First-principles data

* TlInCl6 (C2): HSE06+D3 computed bandgap energy 3.79 eV
* RbMgCrF6 (P312), (11-20) surface, 7.8 Å film: HSE06 computed bandgap energy 4.57 eV
* (100) BaAl2Te4 surface (P4/nbm, tetragonal), film thickness 4.2 Å: evGW0@r2SCAN computed bandgap energy 4.77 eV
* indium orthotantalate (InTaO4) (Cmmm, orthorhombic): OFR2 computed bandgap energy 2.61 eV
* (001) Rh2Ni3 surface (Immm, orthorhombic), film thickness 6.4 Å: WC computed bandgap energy 0.00 eV
* SrFeCoSi2 (I-4m2, tetragonal): HSE06 computed bandgap energy 0.00 eV
* Ga4AlN2P3, (11-20)-cut slab, ~7 Å thick, indexed on the ordered crystal's axes, outermost P replaced by Sb: PBEsol computed bandgap energy 1.13 eV
* (110) VMn5Ga4 surface (P4/mmm, tetragonal), film thickness 6.0 Å: PBEsol (remark: doubtful) computed bandgap energy 0.00 eV